DFT results

We ran LAK on r2SCAN geometries on an In atom (bonded to 5 O; 3.69 Å from the defect) at an O vacancy with one H 4.0 Å away (charge -1; as H on metal; the missing O was bonded to 2 In and 2 Zn; the metals nearest to the vacant site are Ga at 1.6 Å, In at 1.6 Å, Zn at 2.1 Å, Ga at 3.2 Å and Zn at 3.4 Å) in amorphous In-Ga-Zn oxide (In:Ga:Zn = 3:1:1) (remark: such values missed their lab check, which had only other elements; a learned potential made the glass; it may ionize in a larger cell; metals trap two of the electrons, and in HSE06 such forms are almost never as stable as charge +1) and found that its ¹¹⁵In quadrupole coupling C_Q (eQV_zz/h) is -229 MHz.
We ran r2SCAN on an In atom (bonded to 5 O; to 6 O without the defect; 2.53 Å from the defect) at an O vacancy holding one H (charge +1; as H on metal; the missing O was bonded to 4 In; nearest metals In at 2.0 Å, In at 2.4 Å, In at 2.5 Å, In at 2.7 Å and Zn at 3.1 Å) in indium zinc oxide (amorphous, 5 In per 1 Zn) (remark: such values missed their lab check, which had only other elements; a learned potential made the glass) and found that its ¹¹⁵In quadrupole coupling C_Q (eQV_zz/h) is 338 MHz and its asymmetry ηQ of the quadrupole coupling tensor is 0.45.
When an In atom (bonded to 6 O; 3.77 Å from the defect) at an O vacancy holding two H (charge +2; as one H on metal and a hydroxyl; the missing O was bonded to 1 In and 2 Ga; nearest metals Ga at 2.0 Å, Ga at 2.1 Å, In at 2.4 Å, In at 3.0 Å and Ga at 3.7 Å) in indium gallium oxide (amorphous, 2 In per 1 Ga) is calculated with LAK on r2SCAN geometries (remark: such values missed their lab check, which had only other elements; a learned potential made the glass), the ¹¹⁵In quadrupole coupling C_Q (eQV_zz/h) is 188 MHz.
When an In atom (bonded to 5 O; to 6 O without the defect; 2.80 Å from the defect) at an O vacancy with one H 3.9 Å away (charge -1; as H on metal; the missing O was bonded to 1 In, 2 Ga and 1 Zn; the metals nearest to the vacant site are Zn at 1.5 Å, Ga at 1.8 Å, Ga at 2.1 Å, Zn at 2.6 Å and In at 3.6 Å) in non-crystalline In–Ga–Zn oxide with [In]:[Ga]:[Zn] = 2:3:1 is calculated with LAK on r2SCAN geometries (remark: such values missed their lab check, which had only other elements; a learned potential made the glass; metals trap two of the electrons, and in HSE06 such forms are almost never as stable as charge +1), the ¹¹⁵In quadrupole coupling C_Q (eQV_zz/h) is 163 MHz.
We ran r2SCAN with semicore states on an In atom (bonded to 5 O at 2.08 to 2.20 Å) in amorphous In-Zn oxide (In:Zn = 1:2) (defect-free, quenched sample 3) (remark: such values missed their lab check, which had only other elements; a learned potential made the glass) and found that its ¹¹⁵In quadrupole coupling C_Q (eQV_zz/h) is -212 MHz.
When an In atom (bonded to 6 O; 3.38 Å from the defect) at an O vacancy holding one H (charge -1; as H on metal; the missing O was bonded to 2 In and 2 Ga; nearest metals Ga at 1.9 Å, In at 2.1 Å, In at 2.2 Å, Ga at 2.3 Å and Ga at 3.6 Å) in indium gallium oxide (amorphous, 1 In per 1 Ga) is calculated with HSE06 on r2SCAN geometries (remark: such values missed their lab check, which had only other elements; a learned potential made the glass; metals trap two of the electrons, and in HSE06 such forms are almost never as stable as charge +1; the sign means little, as η is near 1), the ¹¹⁵In quadrupole coupling C_Q (eQV_zz/h) is 200 MHz.
When an In atom (bonded to 5 O; to 6 O without the defect; 3.89 Å from the defect) at an O vacancy with one H 2.8 Å away (charge -1; as H on metal; the missing O was bonded to 4 In; the metals nearest to the vacant site are In at 1.7 Å, In at 2.0 Å, In at 2.2 Å, In at 2.4 Å and Ga at 3.4 Å) in amorphous In-Ga-Zn oxide (In:Ga:Zn = 3:2:1) is calculated with LAK on r2SCAN geometries (remark: such values missed their lab check, which had only other elements; a learned potential made the glass; it may ionize in a larger cell; metals trap two of the electrons, and in HSE06 such forms are almost never as stable as charge +1), the ¹¹⁵In quadrupole coupling C_Q (eQV_zz/h) is 280 MHz.
When an In atom (bonded to 6 O; 2.69 Å from the defect) at interstitial H (charge -1; as a hydroxyl; nearest metals In at 2.6 Å, In at 2.7 Å, In at 2.8 Å, In at 3.5 Å and In at 3.6 Å) in In2O3 with an amorphous structure is calculated with HSE06 on r2SCAN geometries (remark: such values missed their lab check, which had only other elements; a learned potential made the glass; the structure isn't a minimum in HSE06; it may ionize in a larger cell; metals trap two of the electrons, and in HSE06 such forms are almost never as stable as charge +1; includes a lasting rearrangement of the glass; the sign means little, as η is near 1), the ¹¹⁵In quadrupole coupling C_Q (eQV_zz/h) is 159 MHz.
When an In atom (bonded to 6 O; 2.36 Å from the defect) at an O vacancy (charge +2; the missing O was bonded to 3 In; nearest metals In at 1.8 Å, In at 2.4 Å, In at 2.5 Å, In at 3.2 Å and In at 3.3 Å) in non-crystalline In–Ga–Zn oxide with [In]:[Ga]:[Zn] = 10:1:1 is calculated with LAK on r2SCAN geometries (remark: such values missed their lab check, which had only other elements; a learned potential made the glass), the ¹¹⁵In quadrupole coupling C_Q (eQV_zz/h) is -255 MHz.
We ran LAK on r2SCAN geometries on an In atom (bonded to 6 O; to 7 O without the defect; 2.55 Å from the defect) at an O vacancy (charge +2; the missing O was bonded to 4 In; nearest metals In at 2.0 Å, In at 2.6 Å, In at 2.6 Å, In at 2.7 Å and In at 3.6 Å) in amorphous In-Ga-Zn oxide (In:Ga:Zn = 4:1:1) (remark: such values missed their lab check, which had only other elements; a learned potential made the glass; includes a lasting rearrangement of the glass; the sign means little, as η is near 1) and found that its ¹¹⁵In quadrupole coupling C_Q (eQV_zz/h) is 136 MHz.
When an In atom (bonded to 5 O and 1 H; to 6 O without the defect; 2.30 Å from the defect) at an O vacancy holding one H (charge -1; as H on metal; the missing O was bonded to 2 In and 2 Ga; nearest metals Ga at 1.8 Å, In at 2.3 Å, In at 2.6 Å, Ga at 3.4 Å and Ga at 3.5 Å) in indium gallium oxide (amorphous, 3 In per 1 Ga) is calculated with r2SCAN (remark: such values missed their lab check, which had only other elements; a learned potential made the glass; the structure isn't a minimum in HSE06; it may ionize in a larger cell; metals trap two of the electrons, and in HSE06 such forms are almost never as stable as charge +1; includes a lasting rearrangement of the glass), the ¹¹⁵In quadrupole coupling C_Q (eQV_zz/h) is -217 MHz and the asymmetry ηQ of the quadrupole coupling tensor is 0.87.
We ran LAK on r2SCAN geometries on an In atom (neighbours O at 2.01, 2.07, 2.12, 2.17 and 2.40 Å; nearest metal In at 2.93 Å; 2.29 Å from the defect) at an O vacancy (charge +2; the missing O was bonded to 3 In; nearest metals In at 2.3 Å, In at 2.3 Å, In at 2.4 Å, Zn at 3.1 Å and In at 3.6 Å) in indium zinc oxide (amorphous, 2 In per 1 Zn) (remark: such values missed their lab check, which had only other elements; a learned potential made the glass) and found that its ¹¹⁵In quadrupole coupling C_Q (eQV_zz/h) is -337 MHz and its asymmetry ηQ of the quadrupole coupling tensor is 0.08.
When an In atom (bonded to 6 O; to 5 O without the defect; 3.79 Å from the defect) at interstitial H (charge -1; as a hydroxyl; nearest metals Zn at 2.4 Å, Ga at 2.5 Å, Ga at 2.5 Å, Ga at 2.6 Å and Zn at 3.3 Å) in non-crystalline In–Ga–Zn oxide with [In]:[Ga]:[Zn] = 2:1:3 is calculated with HSE06 on r2SCAN geometries (remark: such values missed their lab check, which had only other elements; a learned potential made the glass; metals trap two of the electrons, and in HSE06 such forms are almost never as stable as charge +1; includes a lasting rearrangement of the glass), the ¹¹⁵In quadrupole coupling C_Q (eQV_zz/h) is 216 MHz.
We ran LAK on r2SCAN geometries on an In atom (bonded to 5 O at 2.07 to 2.23 Å) (the lower in coupling of 2 such) in non-crystalline In–Ga–Zn oxide with [In]:[Ga]:[Zn] = 2:1:2 (defect-free, quenched sample 5) (remark: such values missed their lab check, which had only other elements; a learned potential made the glass) and found that its ¹¹⁵In quadrupole coupling C_Q (eQV_zz/h) is -204 MHz.
When an In atom (neighbours O at 2.04, 2.08, 2.18, 2.22 and 2.28 Å; nearest metal Zn at 3.14 Å; 2.27 Å from the defect) at an O vacancy (charge +2; the missing O was bonded to 4 In; nearest metals In at 2.3 Å, In at 2.4 Å, In at 2.5 Å, In at 2.6 Å and Ga at 3.5 Å) in non-crystalline In–Ga–Zn oxide with [In]:[Ga]:[Zn] = 3:1:2 is calculated with HSE06 on r2SCAN geometries (remark: such values missed their lab check, which had only other elements; a learned potential made the glass), the ¹¹⁵In quadrupole coupling C_Q (eQV_zz/h) is 332 MHz and the asymmetry ηQ of the quadrupole coupling tensor is 0.68.
When an In atom (bonded to 5 O; to 6 O without the defect; 2.34 Å from the defect) at an O vacancy (charge 0; the missing O was bonded to 2 In and 1 Ga; nearest metals Ga at 1.5 Å, In at 1.8 Å, In at 2.3 Å, Ga at 3.4 Å and Ga at 3.4 Å) in indium gallium oxide (amorphous, 1 In per 2 Ga) is calculated with r2SCAN (remark: such values missed their lab check, which had only other elements; a learned potential made the glass), the ¹¹⁵In quadrupole coupling C_Q (eQV_zz/h) is 349 MHz and the asymmetry ηQ of the quadrupole coupling tensor is 0.84.